First-principles data

We ran B2GP-PLYP-D3(BJ)//ωB97X-D3(BJ) on the gas-phase dissociation MoO2FCl → MoO2F + Cl (remark: not checked against measurements) and found that its bond dissociation energy at 0 K is 4.39 eV.
We ran r²SCAN-D4//ωB97X-D3(BJ) on the gas-phase dissociative ionization e⁻ + TiCl2(OtBu) → TiCl2 + OtBu⁺ (rearranged) + 2 e⁻ (remark: not checked against measurements) and found that its thermochemical threshold energy at 0 K is 10.66 eV.
We ran ωB97X-D3(BJ) on gaseous Co(CO)4 (name: tetracarbonylcobalt) and found that its shortest Co-C distance (center to ligand) is 1.836 Å, its longest Co-C distance (center to ligand) is 1.849 Å, its smallest C-Co-C angle is 99 degrees and its largest C-Co-C angle is 118 degrees.
We ran r²SCAN + a Boltzmann size-effect model on LiRuIn₂ (Fm3̄m) (monocrystalline with (001) top facet, current flow along [110], zero surface specularity) (remark: not checked against measurements; its bulk resistivity comes from a calculation that missed its lab check) and found that its square-wire resistivity at 295 K (5 nm wide) is 29.9 μΩ cm, its square-wire resistivity at 295 K (10 nm wide) is 20.5 μΩ cm and its square-wire resistivity at 295 K (20 nm wide) is 15.7 μΩ cm.
When a Mo atom (in F5Mo; bonded to 5 F, and to 2 O of the surface) of the adsorbed product of the step O-H* + MoF6 → O-MoF5* + HF on hydroxylated m-HfO₂(1̄11) with terminal and bridging OH coverages of 2.3 and 2.3 nm⁻² (adsorption density 0.76 nm⁻²) is calculated with r²SCAN+rVV10 (remark: the product may have lower forms), the shortest bond length Mo-F is 1.84 Å, the longest bond length Mo-F is 2.16 Å, the shortest bond length Mo-O (to the surface) is 1.67 Å, the longest bond length Mo-O (to the surface) is 2.03 Å and the height above the adsorbate-free surface's top heavy atom is 0.9 Å.
We ran DFT (r2SCAN) on the Brᵢ defect in W (Im3̄m) (in 1 bar HBr + 1 bar H₂, provided no compound precipitates) (remark: not checked against measurements; the small cell strains the interstitial, raising its energy) and found that its log10 of the solubility in Br atoms per host atom (100 °C) is -167.2, its log10 of the solubility in Br atoms per host atom (400 °C) is -94.8 and its log10 of the solubility in Br atoms per host atom (800 °C) is -61.1.
When a Zn atom (neighbours O at 1.92, 1.94, 1.97 and 2.03 Å; nearest metal Zn at 2.89 Å; 2.39 Å from the defect) at interstitial H (charge +1; as a hydroxyl; nearest metals Zn at 2.4 Å, Zn at 2.6 Å, In at 2.7 Å, In at 2.9 Å and Zn at 3.0 Å) in In-Ga-Zn oxide (amorphous, 5:1:6 metal atomic ratio) is calculated with LAK on r²SCAN geometries (remark: such values missed their lab check; a learned potential made the glass), the quadrupole coupling C_Q of ⁶⁷Zn is 13.5 MHz and the field-gradient asymmetry η is 0.75.
When the asymmetric 51° grain boundary (7 -1 2)/(5 -3 -2) in FeB-type TiSi is calculated with LAK + Landauer transport (remark: the same calculation in r2SCAN missed its lab check on pure metals' clean boundaries; a lower structure may exist), the specific resistance is 6.17 fΩ m², the mean electron reflection probability (incident from the (7 -1 2) grain) is 59.2 %, the mean electron reflection probability (incident from the (5 -3 -2) grain) is 59.4 % and the Landauer conductance per area is 0.09611 ×10¹⁵ S/m².
When H_ad–Fe_W complex, free-standing 2H-phase WS₂ single layer is calculated with r²SCAN+rVV10 (remark: not checked against measurements), the formation energy when neutral (from bcc Fe, H2 gas and bcc W) is 3.40 eV.
We ran r²SCAN-D4//ωB97X-D3(BJ) on gaseous RuCl3(NH2) (name: amidotrichlororuthenium) and found that its electronic energy of the triplet relative to the singlet is 0.13 eV.
When H migration by the interstitial mechanism in NbAl3 (I4/mmm) (no tunneling, in the slowest direction, along [001]) is calculated with r²SCAN+rVV10 + harmonic transition-state theory on rescaled r²SCAN geometries and vibrations (remark: not checked against measurements), the log10 of the diffusivity in m²/s (100 °C) is -19.1, the log10 of the diffusivity in m²/s (400 °C) is -12.8, the log10 of the diffusivity in m²/s (800 °C) is -9.9, the activation energy of diffusion (Arrhenius slope at 400 °C) is 1.05 eV and the log10 of the diffusion prefactor D0 in m²/s (400 °C) is -5.0.
When SiH4 adsorbed on fluorinated wurtzite ZnO(10-10), with 11.9 F per nm² (coverage 0.75 per nm², intact) is calculated with RPA+rSE@PBEsol//r²SCAN+rVV10 (remark: not checked against measurements; probably bound too strongly, as single excitations are large; the surface is metastable, as it has a lower form), the adsorption energy (negative if bound) is -0.31 eV.
When the Mn_{Al} defect in alpha-Al₂O₃ is calculated with hybrid DFT (HSE06) (remark: less sure for a partly filled d or f shell; the host's gap may be too narrow; this method missed its lab check), the transition level above valence band (+1/0) is 2.68 eV, the transition level below conduction band (+1/0) is 5.43 eV, the transition level above valence band (0/-1) is 3.86 eV and the transition level below conduction band (0/-1) is 4.25 eV.
When H interstitial in amorphous In-Ga-Zn-O (In:Ga:Zn = 5:1:3) (per-site values, averaged) is calculated with DD-PBE0 (remark: a learned potential made the glass; not checked against measurements; in r2SCAN it would probably ionise first at some sites; a larger cell would probably lower r2SCAN's barrier at some sites), the lowest single-hop barrier (charge -1, H moves among the metals) is 0.78 eV.
When rutile TiO2 with 2 Sc for Ti and 1 O vacancy in 8 formula units (lowest arrangement found, (101) film clamped to the lattice of MoO2, space group P1, the ideal rutile cell's axes, single domain at 0 K and fixed strain) is calculated with r²SCAN+rVV10 with PBEsol's Born charges and ε∞ (remark: this method missed its lab check; undoped rutile TiO2 comes out much too soft), the mean static permittivity is 43.4, the static permittivity normal to the film is 37.5, the static permittivity along a is 43.6, the static permittivity along b is 47.6 and the static permittivity along c is 39.2.
We ran DFT-PBEsol on (Sc, Sb) co-doped anatase TiO₂ (2 Sc_Ti + 2 Sb_Ti in 8 f.u.) (fully optimized lattice, most stable atomic arrangement found) (remark: the same calculation in r2SCAN+rVV10 missed its lab check; these methods wrongly put other TiO2 phases below rutile) and found that its energy relative to the rutile phase is 12.0 meV per formula unit.
We ran DFT (r2SCAN) on TaN (P6̄m2) (WC structure, strained along the (0001) normal, in-plane lattice vectors fixed) and found that its lowest phonon frequency (over a small supercell's wavevectors without the translations, negative if imaginary, at 12% tensile strain) is 2.40 THz.
When the reaction Ge-H* + BCl3 → Ge-BCl2* + HCl on Ge(100)-(2×1), with one H on each dimer atom (1.28 nm² cell) is calculated with r²SCAN+rVV10, the length of the new B-Ge bond in the product is 2.04 Å.
We ran ωB97X-D3(BJ) on gaseous AlHEt (name: ethylhydridoaluminium) and found that its Al-H distance (center to ligand) is 1.607 Å, its Al-C distance (center to ligand) is 1.971 Å and its C-Al-H angle is 117 degrees.
We ran ωB97X-D3(BJ) on gaseous BFCl (name: chlorofluoroboron) and found that its Hirshfeld charge on the B atom is 0.18 e, its Hirshfeld charge on the F atom is -0.12 e, its Hirshfeld charge on the Cl atom is -0.06 e, its Hirshfeld spin population on the B atom is 0.78, its Hirshfeld spin population on the F atom is 0.08 and its Hirshfeld spin population on the Cl atom is 0.14.
When near-interfacial V_O in an amorphous SiO₂/InGaZnO₄ bilayer, both layers amorphous (5.6 Å deep in the a-SiO₂ layer measured from interface 1, bonded to 2 Si) is calculated with HISS (remark: one site in one model; shallow levels aren't counted), the stable charge across the gap of amorphous InGaZnO4 is 2 e.
We ran DFT (r2SCAN) on a Zn atom (bonded to 4 O; 3.79 Å from the defect) at an O vacancy holding two H (charge +2; as one H on metal and a hydroxyl; the missing O was bonded to 3 In and 1 Ga; nearest metals Ga at 1.8 Å, In at 2.3 Å, In at 2.5 Å, In at 2.5 Å and Ga at 3.6 Å) in In-Ga-Zn oxide (amorphous, 2:1:2 metal atomic ratio) (remark: such values missed their lab check; a learned potential made the glass) and found that its quadrupole coupling C_Q of ⁶⁷Zn is 8.6 MHz and its field-gradient asymmetry η is 0.79.
We ran r²SCAN+rVV10 on (Mg, Zr)-codoped w-AlN with Mg on 25% and Zr on 25% of cation sites (fully relaxed, single Al₂₄Mg₁₂Zr₁₂N₄₈ SQS) and found that its volume per cation site is 24.03 Å³, its c/a ratio is 1.503 and its mean internal parameter u is 0.4010.
We ran PBE0-D3(BJ)//ωB97X-D3(BJ) on the gas-phase dissociative electron attachment e⁻ + InMe2(OPh) → InMe(OPh)⁻ + CH3 (remark: not checked against measurements) and found that its thermochemical threshold energy at 0 K is 0.43 eV.